clean (0001) facet of Ru, reaction [C2H5S]* + Ru(tmm)(CO)3 → [C2H5S]Ru(tmm)(CO)2* + CO (Ru(tmm)(CO)3 = tricarbonyl(trimethylenemethane)ruthenium) at a full inhibitor layer of diethyl sulfide (bound by Et2S → C2H5S* + C2H5*; 2.5 per nm²), at a gas pressure of 10 Pa, in a 1.57 nm² simulation cell | transition-state theory on optB88-vdW//r2SCAN+rVV10 (remark: not checked against measurements; an unconfirmed saddle; the product can fall back, so it assumes a further step that takes 1 s; the separated products may be too high; with estimated vibrations) | log10 of the net rate per site in s⁻¹ at 150 °C, ignoring competing reactions -7.8 | log10 of the net rate per site in s⁻¹ at 250 °C, ignoring competing reactions -8.0 | log10 of the net rate per site in s⁻¹ at 350 °C, ignoring competing reactions -6.7
a-SiO2 (4.1 OH/nm²), reaction O-H* + HfCl4 → O-HfCl3* + HCl at a full inhibitor layer of (tert-butyl)(dimethylamino)dimethylsilane (bound by SiMe2(tBu)(NMe2) + H* → SiC6H15* + C2H7N; 2.1 per nm²), less one molecule per cell,, at a gas pressure of 10 Pa, in a 1.45 nm² simulation cell | transition-state theory on optB88-vdW//r2SCAN+rVV10 (remark: not checked against measurements; one patch of a glass that a learned potential made; the slab has a lower form; with estimated vibrations) | log10 of the net rate per site in s⁻¹ at 150 °C, ignoring competing reactions 4.2 | log10 of the net rate per site in s⁻¹ at 250 °C, ignoring competing reactions 4.1 | log10 of the net rate per site in s⁻¹ at 350 °C, ignoring competing reactions 3.9
aminated m-HfO2(001) with 3.8 bridging NH2/nm² and 3.8 bridging OH/nm², reaction N-H* + MoCl5 → N-MoCl4* + HCl, at a gas pressure of 10 Pa, in a 1.06 nm² simulation cell | transition-state theory on HSE06-D3(BJ)//r2SCAN+rVV10 (remark: r2SCAN+rVV10 missed its lab check on sticking probabilities; other bonds change too; the adsorbed molecule has a nearly broken bond; the slab has a lower form; with estimated vibrations) | log10 of the net rate per site in s⁻¹ at 150 °C, ignoring competing reactions 3.4 | log10 of the net rate per site in s⁻¹ at 250 °C, ignoring competing reactions 4.1 | log10 of the net rate per site in s⁻¹ at 350 °C, ignoring competing reactions 4.1 | log10 of the net rate per site in s⁻¹ at 450 °C, ignoring competing reactions 4.1
bare (100) face of TiN, reaction Ru(EtCp)2 → C14H17Ru* + H* (by C-H scission, on the surface's metal atoms; Ru(EtCp)2 = bis(ethylcyclopentadienyl)ruthenium) at a full inhibitor layer of p-toluidine (bound by toluidine → C7H8N* + ½ H2; 5.6 per nm²), at a gas pressure of 10 Pa, in a 1.78 nm² simulation cell | transition-state theory on r2SCAN+rVV10 (remark: not checked against measurements; a surface atom is drawn up, over an unknown barrier; from a constrained structure, not a true saddle; its electronic state is in doubt; the final products' energy is unknown; with estimated vibrations) | log10 of the net rate per site in s⁻¹ at 150 °C, ignoring competing reactions -78.5 | log10 of the net rate per site in s⁻¹ at 250 °C, ignoring competing reactions -63.6 | log10 of the net rate per site in s⁻¹ at 350 °C, ignoring competing reactions -53.5
clean (111) facet of Cu, reaction Ru(PhEt)(Et-chd) → Ru(PhEt)* + Et-chd* (Ru(PhEt)(Et-chd) = (1-ethyl-1,4-cyclohexadiene)(ethylbenzene)ruthenium) at a full inhibitor layer of butanethiol (bound by BuSH → C4H9S* + ½ H2; 6.1 per nm²), at a gas pressure of 10 Pa, in a 1.48 nm² simulation cell | transition-state theory on optB88-vdW//r2SCAN+rVV10 (remark: not checked against measurements; a structure isn't fully relaxed; a surface atom is drawn up, over an unknown barrier; from a constrained structure, not a true saddle; its electronic state is in doubt; the final products' energy is unknown; with estimated vibrations) | log10 of the net rate per site in s⁻¹ at 150 °C, ignoring competing reactions -42.2 | log10 of the net rate per site in s⁻¹ at 250 °C, ignoring competing reactions -34.0 | log10 of the net rate per site in s⁻¹ at 350 °C, ignoring competing reactions -28.4
W(110), with half a layer of O in threefold hollows (2×1), reaction MoCl5 → MoCl4* + Cl* at a full inhibitor layer of (dimethylamino)trimethylsilane (bound by SiMe3(NMe2) → SiC3H9* + C2H6N*; 1.2 per nm²), less one molecule per cell,, 1.70 nm² cell, gas at 10 Pa | transition-state theory on optB88-vdW//r2SCAN+rVV10 (remark: not checked against measurements; from a constrained structure, not a true saddle; other bonds change too; the product can fall back, so it assumes a further step that takes 1 s; with estimated vibrations) | log10 of the net rate per site in s⁻¹ at 250 °C, ignoring competing reactions 4.1 | log10 of the net rate per site in s⁻¹ at 400 °C, ignoring competing reactions 3.6 | log10 of the net rate per site in s⁻¹ at 550 °C, ignoring competing reactions 3.0